DFT results

Q: What does HSE06 give for triclinic RbSnInF6 [P1]?
A: The calculated energy band gap is 5.05 eV.

Task: estimate the r2SCAN result for tetragonal BaGe2 (barium digermanide) [I4_1/amd] (at the lattice parameters of BaSi2).
Answer: calculated energy band gap 0.00 eV
In experiments on unstrained BaGe2 (orthorhombic, Pnma), the band gap is 1.0 eV.

Task: estimate the HISS result for L10 manganese aluminum.
Answer: calculated energy band gap 0.00 eV

Task: estimate the WC result for orthorhombic Y2Au2Al [Cmmm].
Answer: calculated energy band gap 0.00 eV

Task: estimate the r²SCAN+rVV10 result for monoclinic Pb2HgO2I2 [C2/m].
Answer: calculated energy band gap 2.07 eV

Task: estimate the HSE06 result for tetragonal V5MoSi2 [P-4m2].
Answer: calculated energy band gap 0.00 eV

Task: estimate the optB88-vdW result for InGa4Sb5 [R3m] (at 6 GPa) (remark: doubtful: the gap is so narrow that the bands may be crossed or inverted).
Answer: calculated energy band gap 0.13 eV

Q: What does HISS+SOC give for orthorhombic LuRu2GeSi [Fmm2]?
A: The calculated energy band gap is 0.00 eV.

Task: estimate the HSE06 result for rhombohedral BaSiF6 (barium hexafluorosilicate) [R-3m] (ε_[0001] = +1%, uniaxial).
Answer: calculated energy band gap 9.99 eV

Q: What does MS-B86bl give for triclinic Sr6Al4As5P3 [P1]?
A: The calculated energy band gap is 1.53 eV.

Q: What does HSE06 give for orthorhombic InAlGa2As4 [Amm2]?
A: The calculated energy band gap is 1.14 eV.

Task: estimate the ωB97X result for monoclinic Au4H4SeS3 [Cm] ((100)-plane biaxial strain: -1.6%).
Answer: calculated energy band gap 6.34 eV

Task: estimate the HSE06 result for tetragonal Co2HfV [P4/mmm].
Answer: calculated energy band gap 0.00 eV

Q: What does MN15-L give for orthorhombic Ga3NPAs [Imm2]?
A: The calculated energy band gap is 0.28 eV.

Q: What does GW (G₀W₀@HSE06) give for rhombohedral B2PN [R3m]?
A: The calculated energy band gap is 1.52 eV.

Q: What does r2SCAN give for orthorhombic SrNbNO2 [Ima2]?
A: The calculated energy band gap is 0.86 eV.
Measurements on SrNbNO2 (phase not stated) find a band gap of 1.8 eV.